Pd/Si-terminated Fe2P-type Pd2Si(0001) with a flat, clean surface, cut with its top layer 1.75 Å above the next (Pd/Si) layer, termination variant 1, 145 Å² surface cell by r²SCAN (remark: not checked against measurements) => fraction of reflected electrons with conserved in-plane wavevector 1, proportion of electrons scattered into another band on reflection 0.14
Al adatom on CsCl-type IrAl(110), one per surface cell, cell cross-section parallel to the surface: 101 Å² by r²SCAN (remark: not checked against measurements; a wider cell would probably scatter more) => fraction of reflected electrons with conserved in-plane wavevector 0.92, proportion of electrons scattered into another band on reflection 0.06
N adatom on CsCl-type RuAl(110), one per surface cell, cell cross-section parallel to the surface: 101 Å² by r²SCAN (remark: not checked against measurements) => fraction of reflected electrons with conserved in-plane wavevector 0.71, proportion of electrons scattered into another band on reflection 0.35
hcp Ru(10-11) with one adsorbed O atom per cell, cut with its top layer 0.34 Å above the next, 105 Å² surface cell by r²SCAN (remark: not checked against measurements) => fraction of reflected electrons with conserved in-plane wavevector 0.74, proportion of electrons scattered into another band on reflection 0.58